{"formula": "reaction Co(acac)* → Co(CH3C(O)CHC(CH2)O)* + H* on Al/Co-terminated CoAl(110)", "case": "acac: acetylacetonate", "xc": "RPBE//rev-vdW-DF2", "remark": "the program warned about an electronic state", "activation barrier from the adsorbed reactant [eV]": 0.45}
{"formula": "the reaction star-C4* → CCC* + C* on Rh(111)", "case": "star-C4: three bare carbon atoms around a fourth", "xc": "r2SCAN+rVV10//rev-vdW-DF2", "remark": "the same calculation in rev-vdW-DF2 missed its lab check; the slab's lower magnetic state isn't used", "activation barrier from the adsorbed reactant [eV]": 0.63}
{"formula": "CH₃C(O)CHCCHCH(ads) → CH₃C(O)CHCCHC(ads) + H(ads) on the Ir(111) surface", "xc": "optB88-vdW//rev-vdW-DF2", "remark": "the same calculation in rev-vdW-DF2 missed its lab check", "activation barrier from the adsorbed reactant [eV]": 0.60}
{"formula": "the reaction OH* → H* + O* on Al/Ni-terminated NiAl(110)", "xc": "r2SCAN+rVV10//rev-vdW-DF2", "remark": "the same calculation in rev-vdW-DF2 missed its lab check", "activation barrier from the adsorbed reactant [eV]": 0.96}
{"formula": "Cl atom transfer from adsorbed SiCl₂N(CH₃)₂ to the Si-terminated Mo₃Si(110) surface, leaving SiClN(CH₃)₂*", "xc": "RPBE//rev-vdW-DF2", "activation barrier from the adsorbed reactant [eV]": 0.41}
{"formula": "CH₃CH₂O(ads) → CH₃CHO(ads) + H(ads) on the Co(0001) surface", "xc": "r2SCAN+rVV10//rev-vdW-DF2", "remark": "the same calculation in rev-vdW-DF2 missed its lab check", "activation barrier from the adsorbed reactant [eV]": 0.84}
{"formula": "Cl atom transfer from adsorbed SiCl₂I to the Si-terminated C54-TiSi₂(111) surface, leaving SiClI*", "xc": "RPBE//rev-vdW-DF2", "activation barrier from the adsorbed reactant [eV]": 0.21}
{"formula": "the reaction CH2C* → CH2* + C* on Mo/Si-terminated tetragonal MoSi2(110)", "xc": "rev-vdW-DF2", "remark": "this method missed its lab check", "activation barrier from the adsorbed reactant [eV]": 1.87}
{"formula": "CHCHCHCHC(ads) → CHCCHCHC(ads) + H(ads) on the W(110) surface", "xc": "RPBE//rev-vdW-DF2", "activation barrier from the adsorbed reactant [eV]": 0.38}
{"formula": "the reaction N2O* → N2* + O* on Ru(0001) precovered with 1.9 (EtCp) per nm²", "case": "1.59 nm² cell", "xc": "rev-vdW-DF2", "remark": "this method missed its lab check on clean surfaces' barriers; the barrier may be too high, as the path starts above the reactants' lowest state; the saddle has no imaginary mode on a rigid slab; the saddle is mainly another motion than the bond's breaking", "activation barrier from the adsorbed reactant [eV]": 0.58, "reverse activation barrier from the separately adsorbed products [eV]": 3.06, "energy of the transition state relative to the gas-phase reactant [eV]": -1.00}
{"formula": "surface reaction NHNH(a) → NHN(a) + H(a) on the N termination of ε-TaN(10-11)", "xc": "optB88-vdW//rev-vdW-DF2", "remark": "the same calculation in rev-vdW-DF2 missed its lab check", "activation barrier from the adsorbed reactant [eV]": 1.31, "energy of the transition state relative to the gas-phase reactant [eV]": -3.24}
{"formula": "reaction SiHI₂(a) → SiI₂(a) + H(a) on PtSi(011), Si termination, b < a < c axis convention", "xc": "r2SCAN+rVV10//rev-vdW-DF2", "remark": "the same calculation in rev-vdW-DF2 missed its lab check", "activation barrier from the adsorbed reactant [eV]": 0.60}